DFT results

C12H20CoN2O12 (space group C2/m, no. 12), external pressure of 1.5 GPa by rVV10 => lowest Γ-point phonon frequency excluding acoustic modes (imaginary reported as negative) -199.4 cm^-1
RhLi7 (space group Fm-3m, no. 225) by MACE-MPA-0 (machine-learned potential) => average volume per atom 15.8 Å³/atom
CuGeF4 (space group C2/c, no. 15), external pressure of 3 GPa by LDA => largest single-site spin moment (m_max) 0.709 μ_B
NbPt3 (space group Pm-3m, no. 221) by TM => DOS near EF (about ±0.2 eV) 1.359 states/eV per atom, mean magnitude of the group velocity on the Fermi surface 2.511 10⁵ m/s
MnIn (space group P4/mmm, no. 123) by PBEsol => calculated bandgap 0.00 eV
Cd3SnS3Se (space group P4/mmm, no. 123) by PBEsol => ΔHf -0.49 eV/atom
W2Fe6SiGe3 (space group I4mm, no. 107), +2.4% equibiaxial strain in (001) by r²SCAN => lattice strain Δd/d0 of the (001) planes -2.021 %
Cu2CdGeS2Te2 (space group C2, no. 5) by r²SCAN => relative energy vs. Fmm2 ordering 16.57 meV per atom